DFT results

1. free-standing (101) slab of polar orthorhombic (Pca21) Hf0.5Zr0.5O2 with 4 cation layers, polar c axis, layer-by-layer Hf/Zr ordering, coverage of 3 H2O on each face with 1 H⁺ relocated from the positive to the negative face, both per 37 Å²: HSE06 on r2SCAN+rVV10 geometries (remark: not checked against measurements; the bare film is only metastable) reaction energy ΔE_rxn for H2O uptake (per cell, bare-film reference, negative if downhill) -7.959 eV
2. third transition state in the aqueous cleavage of the Si-N bond of Si(NH2)2(OH)-NH2 (a cluster model of silicon nitride) by HO2⁻ (keeping its O-O bond), 3 further explicit waters, etchant at 1 mol/L, associative path; at this point: H transfer: ωB97M-V/SMD//B3LYP-D4 Si-N WBO (bond to leaving group) 0.37, intrinsic atomic orbital partial charge on the central silicon atom 1.74 e, IAO-derived partial atomic charge on the N being displaced -0.77 e
3. amorphous indium gallium zinc oxide with an atomic ratio of In:Ga:Zn = 2:3:1, Ga atom (with a share of the trapped electrons; neighbours O at 1.91, 1.92 and 2.09 Å; nearest metal In at 2.82 Å; 2.26 Å from the defect) at an O vacancy holding one H (charge -1; as H on metal; the missing O was bonded to 1 In, 1 Ga and 1 Zn; nearest metals In at 1.8 Å, Zn at 2.1 Å, Ga at 2.3 Å, In at 3.2 Å and In at 3.3 Å): HSE06 on r2SCAN geometries (remark: such values missed their lab check; a learned potential made the glass; it may ionize in a larger cell; metals trap two of the electrons, and in HSE06 such forms are almost never as stable as charge +1; includes a lasting rearrangement of the glass) ⁷¹Ga quadrupole coupling constant (C_Q) -29.4 MHz, quadrupole asymmetry parameter η 0.78
4. amorphous In-Zn oxide (In:Zn = 1:3), Zn atom (with a share of the trapped electrons; neighbours O at 2.03 and 2.10 Å; H at 1.58 Å; nearest metal Zn at 2.66 Å; 1.28 Å from the defect) at an O vacancy holding one H (charge -1; as H on metal; the missing O was bonded to 1 In and 3 Zn; nearest metals Zn at 1.3 Å, In at 2.0 Å, Zn at 2.1 Å, Zn at 2.3 Å and Zn at 3.1 Å): LAK ΔSCF on r2SCAN geometries (remark: not checked against measurements; a learned potential made the glass; it may ionize in a larger cell; metals trap two of the electrons, and in HSE06 such forms are almost never as stable as charge +1; without the cell's charged background, about 0.2 eV higher per unit of positive charge) ΔBE(Zn 2p) relative to the Zn mean in the defect-free film 0.36 eV
5. amorphous GaZnO_x (Ga/Zn = 1/2), O atom (bonded to 2 Ga and 2 Zn at 1.84 to 2.11 Å), defect-free, melt-quenched sample 5: r2SCAN meta-GGA (remark: such values missed their lab check; a learned potential made the glass) ¹⁷O quadrupole coupling C_Q (eQV_zz/h) 1.99 MHz, quadrupole asymmetry parameter η 0.83
6. adsorbate-free Rh(111), band of the C-C stretch of CH bonded to two C and Rh (mixed with the bend of CH bonded to two C and Rh; the highest in wavenumber of 3 such; 2 modes per cell) at the reacting site after the step RuCp2 → Ru(C5H5)* + C5H5*, cell covering 1.0 square nanometres: rev-vdW-DF2 (remark: such values missed their lab check in r2SCAN+rVV10; the product may have lower forms) intensity-weighted average harmonic wavenumber 1270 cm-1
7. monoclinic ZrO2, (V(O)–Nb(Zr)) defect complex, charge -2, spin 1/2, on the O site with 4 Zr at a mean 2.21 Å, about C1 symmetry, nucleus: Zr with 6 O at 2.02 to 2.35 Å, 3.13 Å from the atom with the most spin: DD-PBE0 on HSE06 geometries (remark: hardly checked against measurements for such a metal; the isotropic part is numerically unsure by about 3 MHz; the isotropic part lacks core polarization) isotropic hyperfine parameter a for zirconium-91 7.30 MHz
8. CeO2 (Fm-3m), fluorite-type structure, in shear on (001) along [100], other stresses relaxed: r2SCAN meta-GGA stiffness of the softest long-wavelength acoustic mode at a shear strain of 24.5% 20.2 GPa
9. amorphous indium gallium zinc oxide with an atomic ratio of In:Ga:Zn = 5:1:3, O atom (bonded to 2 In and 2 Zn; 2.79 Å from the defect) at an O vacancy holding one H (charge +1; as H on metal; the missing O was bonded to 2 In and 2 Zn; nearest metals Zn at 1.8 Å, In at 2.2 Å, In at 2.2 Å, Zn at 2.9 Å and Zn at 3.5 Å): r2SCAN meta-GGA (remark: not checked against measurements; a learned potential made the glass; without the cell's charged background, about 0.2 eV higher per unit of positive charge; with the core hole its sign may differ) initial-state O 1s core-level binding energy shift relative to the O average in the defect-free film -0.06 eV, initial-state ΔBE(O 1s) vs. the same atom without the defect -0.04 eV
10. short-circuited MIM structure (insulator: wurtzite ZnO(0001), electrodes: RhAl(110)), 8-cation-layer film, RhAl (CsCl structure) strained to the film lattice, abrupt monodomain model, polarization pointing from the first layer to the last: r2SCAN+rVV10 (remark: not checked against measurements; the electrode is strained by up to 6.0%) average cation Bader charge in cation layer 7 1.26 e, average cation Bader charge in cation layer 8 1.02 e
11. germanium dangling bond with two Ge neighbors and one O neighbor, near the interface between Ge(001) and HfO2, 0.4 Å into the Ge from interface 2, the lower (001) face of Ge against HfO2, total charge -1, reaction: Ge-H + H in a bond of the channel → bare Ge + H2: r2SCAN + harmonic transition-state theory (remark: one path at one site in one model; the bonds that change differ from those named; may include a change elsewhere in the stack; an end point may not be fully relaxed; the path dips below its start; the reactants have a lower arrangement; only H's modes are counted; no tunnelling; not checked against measurements) kf,H/kf,D at 125 °C 2.8, kf,H/kf,D at 400 °C 2.0
12. diamond-cubic Ge, Al(Ge) defect, tetrahedral Td configuration in the -1 charge state, lattice fixed at experimental values: DFT (PBEsol) Al–Ge separation averaged over 4 neighbours of the defect's aluminum atom (64-site supercell, single-k-point sampling) 2.440 Å
13. amorphous InGaO_x (In/Ga = 1/1), O atom (bonded to 1 In and 2 Ga; 2.48 Å from the defect) at interstitial H (charge +1; as a hydroxyl; nearest metals Ga at 2.4 Å, Ga at 2.5 Å, Ga at 2.5 Å, Ga at 2.6 Å and In at 3.2 Å): LAK on r2SCAN geometries (remark: such values missed their lab check; a learned potential made the glass) ¹⁷O quadrupole coupling C_Q (eQV_zz/h) 5.01 MHz
14. a parallel bilayer of MoSi2N4 in AbBcBbA BcCaCcB stacking, under a vertical pressure of 8 GPa, sites lettered from the bottom, anions in capitals: r2SCAN+rVV10 (remark: not checked against measurements) Γ-point valence band edge referenced to the upper vacuum level -4.933 eV, layer-resolved VBM weight (layer 1, numbered bottom to top) 96 %, layer-resolved VBM weight (layer 2, numbered bottom to top) 4 %, K-valley conduction band edge Ec relative to the vacuum level on the upper side -3.489 eV, layer-resolved CBM weight (layer 1, numbered bottom to top) 0.00 %, layer-resolved CBM weight (layer 2, numbered bottom to top) 100 %
15. amorphous InGaZnO4 (cooled at 3 K/ps), O atom (neighbours Ga at 1.90 Å (which has 4 O), Ga at 1.91 Å (4 O), In at 2.31 Å (7 O), In at 2.63 Å (5 O); 2.82 Å from the defect) at an O vacancy holding two H (charge 0; as two H on metals; the missing O was bonded to 2 In and 2 Zn; nearest metals In at 2.0 Å, Zn at 2.0 Å, Zn at 2.2 Å, In at 2.7 Å and Ga at 3.3 Å): LAK on r2SCAN geometries (remark: such values missed their lab check; a learned potential made the glass; the sign means little, as η is near 1) ¹⁷O quadrupole coupling C_Q (eQV_zz/h) -3.23 MHz, quadrupole asymmetry parameter η 0.97
16. Ga on Si's site near the interface of SiO2 on the polar faces of Al0.25Ga0.75N, 3.7 Å into the amorphous SiO2 from interface 1, the metal face, (0001), of Al0.25Ga0.75N against SiO2, at a site bonded to 4 O, Fermi level at the VBM of Al0.25Ga0.75N, against α-Ga and Si: HISS (remark: one site in one model; a hybrid's energy for a metal is a doubtful reference; not checked against measurements) ΔEf, charge state -1 6.48 eV
17. reaction H2* → 2 H* on Al-terminated RuAl(100) precovered with 5.6 I per nm², 1.07 nm² of surface per periodic cell: harmonic transition-state theory on r2SCAN+rVV10//rev-vdW-DF2 (remark: the same calculation in rev-vdW-DF2 missed its lab check on clean surfaces' barriers; a stray imaginary mode, so a lower structure may lie near) log₁₀ of the forward rate constant kf (s⁻¹) at 200 °C 0.7, log₁₀ of the forward rate constant kf (s⁻¹) at 300 °C 2.2, log₁₀ of the forward rate constant kf (s⁻¹) at 400 °C 3.2
18. hexagonal GaN, (H(i)–Ca(Ga)) defect complex, charge 0, atom: N with 3 Ga at 1.89 to 1.90 Å and 1 Ca at 2.22 Å, 2.2 Å from the defect: HSE06 ΔSCF on r2SCAN geometries (remark: such values missed their lab check) ΔBE(N 1s) vs. defect-free bulk -0.90 eV
19. wurtzite AlN with Mg on 16.7% of the cation sites and Si on 16.7% of the cation sites, (0001) film at +2% biaxial strain, one quasi-random Al32Mg8Si8N48 cell, uniform polarization reversal through the layered hexagonal structure: r2SCAN+rVV10 mean anion displacement relative to the cations 1.104 Å, average effective charge carried by an anion during switching -3.04 e
20. 3C-SiC (F-43m), Pt(Si) defect, 3C polytype, charge -1, spin 3/2, about Td symmetry, nucleus: Pt with 4 C at 2.07 Å, part of the defect and with the most spin: r2SCAN on HSE06 geometries (remark: transition-metal guests' couplings missed their lab check; the orbital term is left out, and may be large; in a test radical the isotropic part was over 25% off the all-electron value) ¹⁹⁵Pt dipolar hyperfine constant A_dip (A∥ = A_iso + 2A_dip) 0.00 MHz
21. rutile TiO2, Mo(Ti) defect, net magnetization 2 μB (q = 0), 3 μB (q = -1), metastable geometry for q = 0: HISS + one-dimensional multiphonon theory with HSE06 coupling (remark: the carrier changes its orbital on the way; depends on the cell's size; from an extrapolated curve; other routes probably dominate; such values missed their lab check badly, and real capture can be far faster) electron trapping cross-section at 300 K, direct multiphonon mechanism, trap charge 0 before capture 4.8e-18 cm²
22. CoH(PF3)4 on Co/Si-terminated CoSi(100) with 5.1 preadsorbed CH3 per nm², 1.56 nm² of surface per periodic cell: rev-vdW-DF2 (remark: it may split as it lands) longest cobalt-phosphorus bond length in the adsorbate 2.07 Å, longest fluorine-phosphorus bond length in the adsorbate 1.58 Å, Co–H bond length in the adsorbate 1.49 Å
23. extra scandium atom in fluorosilicate glass (SiOF) with F content of 7%, net charge +1, Fermi energy at midgap, cell average over ground-state sites: r2SCAN meta-GGA (remark: not checked against measurements; the glass is a bond-switching model) solution energy relative to bulk Sc -0.81 eV, solution energy referenced to the isolated Sc atom -4.82 eV
24. aqueous oxidation of the Si-H bond of SiH(CH3)2-H (a cluster model of hydrogen-rich SiC or SiCO) by H2O2, 3 extra explicit waters, c(etchant) = 1 mol/L, oxidation in one step: ωB97M-V/SMD//B3LYP-D4 (remark: this method missed its lab check) electronic complexation energy (reactant complex minus separated reactants) -17.6 kJ/mol, electronic energy of the transition state relative to the separated reactants (Si-O forms, H-O forms, Si-H breaks and O-O breaks) 103.7 kJ/mol, E_elec(PC) rel. to isolated reactants -467.4 kJ/mol